formula, symmetry, case, method, remark, result
alpha-quartz SiO2, #154, "C substitutional on O neighboring the Cu interstitial, most stable configuration of each charge state", DFT (r2SCAN), the spin is unsure; the supercell may bias an open shell's anisotropy; not checked against measurements, "lowest principal value of the force dipole tensor at defect charge q = +1, Fermi level at the top of the valence band (positive when it dilates the crystal) 1.9 eV; intermediate principal component of the defect elastic dipole in charge state +1, Fermi energy at the valence-band maximum, positive for a defect that expands the host 2.2 eV; elastic dipole tensor, max. principal value (q = +1, E_F at VBM, > 0 for expansion) 8.0 eV"
monoclinic Ga2O3, -, "Ti substitutional on Ga neighboring a Ga vacancy, most stable configuration of each charge state", hybrid DFT (HSE06), the spin is unsure; the supercell may bias an open shell's anisotropy; not checked against measurements, "lowest principal value of the force dipole tensor at defect charge q = +1, Fermi level at the top of the valence band (positive when it dilates the crystal) -6.0 eV; intermediate principal component of the defect elastic dipole in charge state +1, Fermi energy at the valence-band maximum, positive for a defect that expands the host 2.0 eV; elastic dipole tensor, max. principal value (q = +1, E_F at VBM, > 0 for expansion) 4.7 eV"
rutile SnO2, -, "Ca substitutional on Sn, most stable configuration of each charge state", DD-r2SCAN, the supercell may bias an open shell's anisotropy; not checked against measurements, "lowest principal value of the force dipole tensor at defect charge q = -1, Fermi level at the top of the valence band (positive when it dilates the crystal) 16.4 eV; intermediate principal component of the defect elastic dipole in charge state -1, Fermi energy at the valence-band maximum, positive for a defect that expands the host 16.9 eV; elastic dipole tensor, max. principal value (q = -1, E_F at VBM, > 0 for expansion) 19.5 eV"
3C-SiC, #216, "Al substitutional on Si neighboring a B substitutional on C, most stable configuration of each charge state", DFT (r2SCAN), not checked against measurements, "lowest principal value of the force dipole tensor at defect charge q = -1, Fermi level at the top of the valence band (positive when it dilates the crystal) 5.9 eV; intermediate principal component of the defect elastic dipole in charge state -1, Fermi energy at the valence-band maximum, positive for a defect that expands the host 14.9 eV; elastic dipole tensor, max. principal value (q = -1, E_F at VBM, > 0 for expansion) 14.9 eV"
zinc-blende GaAs, F-43m, "interstitial Ta, in its lowest form at each charge", DD-r2SCAN, -, "P_min (q = 0), lowest principal value of the elastic dipole tensor P_ij (P > 0 for expansion) 4.7 eV; median of the three elastic dipole tensor eigenvalues for the defect with charge 0 (positive when the crystal tends to expand) 4.7 eV; highest principal component of the elastic dipole tensor, P_max (charge state 0, positive for expansion of the host) 9.2 eV"
monoclinic ZrO2, #14, "Si substitutional on Zr neighboring a Ti substitutional on Zr, most stable configuration of each charge state", hybrid DFT (HSE06), the supercell may bias an open shell's anisotropy; not checked against measurements, "lowest principal value of the force dipole tensor at defect charge q = -1, Fermi level at the top of the valence band (positive when it dilates the crystal) -9.5 eV; intermediate principal component of the defect elastic dipole in charge state -1, Fermi energy at the valence-band maximum, positive for a defect that expands the host -1.4 eV; elastic dipole tensor, max. principal value (q = -1, E_F at VBM, > 0 for expansion) 3.9 eV"
HfO2, Pca21, "Sr on Hf's site next to Y on Hf's site, in its lowest form at each charge", DFT (r2SCAN), the pair may not be bound; not checked against measurements, "lowest principal value of the force dipole tensor at defect charge q = -3, Fermi level at the top of the valence band (positive when it dilates the crystal) 24.3 eV; intermediate principal component of the defect elastic dipole in charge state -3, Fermi energy at the valence-band maximum, positive for a defect that expands the host 32.9 eV; elastic dipole tensor, max. principal value (q = -3, E_F at VBM, > 0 for expansion) 43.5 eV"
hexagonal GaN, -, "B substitutional on Ga neighboring the Be interstitial, most stable configuration of each charge state", DFT (r2SCAN), not checked against measurements, "P_min (q = 0), lowest principal value of the elastic dipole tensor P_ij (P > 0 for expansion) -5.6 eV; median of the three elastic dipole tensor eigenvalues for the defect with charge 0 (positive when the crystal tends to expand) -5.6 eV; highest principal component of the elastic dipole tensor, P_max (charge state 0, positive for expansion of the host) 24.7 eV"
diamond (C), -, "Mo interstitial, in the energetically most favorable arrangement on its migration route", DFT (r2SCAN), this method missed its lab check, "P_min (q = 0), lowest principal value of the elastic dipole tensor P_ij (P > 0 for expansion) 39.1 eV; median of the three elastic dipole tensor eigenvalues for the defect with charge 0 (positive when the crystal tends to expand) 56.2 eV; highest principal component of the elastic dipole tensor, P_max (charge state 0, positive for expansion of the host) 100.5 eV"
wurtzite ZnO, #186, "F substitutional on O neighboring a Sn substitutional on Zn, most stable configuration of each charge state", DFT (r2SCAN), the pair may not be bound; not checked against measurements, "lowest principal value of the force dipole tensor at defect charge q = +3, Fermi level at the top of the valence band (positive when it dilates the crystal) 18.4 eV; intermediate principal component of the defect elastic dipole in charge state +3, Fermi energy at the valence-band maximum, positive for a defect that expands the host 25.2 eV; elastic dipole tensor, max. principal value (q = +3, E_F at VBM, > 0 for expansion) 25.2 eV"
hexagonal La2O3, -, "Si substitutional on La neighboring a Zr substitutional on La, most stable configuration of each charge state", hybrid DFT (HSE06), not checked against measurements, "lowest principal value of the force dipole tensor at defect charge q = +2, Fermi level at the top of the valence band (positive when it dilates the crystal) -19.8 eV; intermediate principal component of the defect elastic dipole in charge state +2, Fermi energy at the valence-band maximum, positive for a defect that expands the host -16.1 eV; elastic dipole tensor, max. principal value (q = +2, E_F at VBM, > 0 for expansion) 4.7 eV"
rutile GeO2, P42/mnm, "As on Ge's site next to Si on Ge's site, in its lowest form at each charge", DFT (r2SCAN), not checked against measurements, "lowest principal value of the force dipole tensor at defect charge q = -1, Fermi level at the top of the valence band (positive when it dilates the crystal) 3.1 eV; intermediate principal component of the defect elastic dipole in charge state -1, Fermi energy at the valence-band maximum, positive for a defect that expands the host 13.3 eV; elastic dipole tensor, max. principal value (q = -1, E_F at VBM, > 0 for expansion) 13.6 eV"
rock salt ZrN, -, Pt substitutional on Zr, DFT-PBEsol, not checked against measurements, "lowest principal elastic dipole moment (positive sign: defect expands the lattice) 5.4 eV; middle principal value of the elastic dipole tensor P_ij (positive = expands the crystal) 5.5 eV; elastic dipole tensor, max. principal value (> 0 for expansion) 10.3 eV"
bixbyite In2O3, -, "Sc substitutional on In neighboring an In vacancy, in the energetically most favorable arrangement on its migration route", DFT (r2SCAN), a rival form or path lies close; not checked against measurements, "lowest principal value of the force dipole tensor at defect charge q = -3, Fermi level at the top of the valence band (positive when it dilates the crystal) 3.1 eV; intermediate principal component of the defect elastic dipole in charge state -3, Fermi energy at the valence-band maximum, positive for a defect that expands the host 4.6 eV; elastic dipole tensor, max. principal value (q = -3, E_F at VBM, > 0 for expansion) 10.3 eV"